Simulation summary

Calculations on a Si atom (bonded to 3 O at 1.60 to 1.62 Å and 1 Si at 2.37 Å; 1.3 Å from the defect's centre; 4.1 Å into the amorphous SiO2 from the interface) at an O vacancy (charge 0; 3.1 Å into the amorphous SiO2 from the interface) in a stack of amorphous Al2O3/amorphous SiO2 heterostructure with HSE06 ΔSCF (remark: atoms' shifts narrowly missed their lab check; one small model of the interface; the frozen core made Si's shifts 12% too large in test molecules) yield a Si 2p CLS vs. the same atom with the defect absent of -0.57 eV.

Calculations on a Si atom (bonded to 3 N at 1.75 to 1.85 Å and 2 Si at 2.28 to 2.47 Å; 1.3 Å from the defect's centre; 4.7 Å into the amorphous Si3N4 from the interface at the N face (000-1) of GaN) at an N vacancy (charge -1; 5.3 Å into the amorphous Si3N4 from the interface at the N face (000-1) of GaN) in a stack of GaN with Si3N4 films on its polar faces with HSE06 ΔSCF (remark: atoms' shifts narrowly missed their lab check; one small model of the interface; the frozen core made Si's shifts 12% too large in test molecules) yield a Si 2p CLS vs. the same atom with the defect absent of -1.63 eV.

Calculations on H(ads) on Ir(111) predosed with I to 4.8 atoms per nm² (surface cell area 1.03 nm²) with optB88-vdW//rev-vdW-DF2 (remark: the same calculation in rev-vdW-DF2 missed its lab check on clean surfaces) yield a formation energy referenced to gas-phase H2 of -0.45 eV and a change in adsorption energy relative to the clean surface (positive = weaker binding) of 0.02 eV.

With DFT (r2SCAN), we obtain for a Ga atom (bonded to 4 O; 2.78 Å from the defect) at an O vacancy holding two H (charge +2; as one H on metal and a hydroxyl; the missing O was bonded to 2 In and 2 Zn; nearest metals In at 1.9 Å, Zn at 2.1 Å, Zn at 2.2 Å, Ga at 3.1 Å and In at 3.2 Å) in amorphous phase of In-Ga-Zn-O with 1:1:4 cation stoichiometry (remark: such values missed their lab check; a learned potential made the glass) a ⁷¹Ga quadrupolar coupling constant C_Q of -27.5 MHz and an electric field gradient asymmetry parameter of 0.41.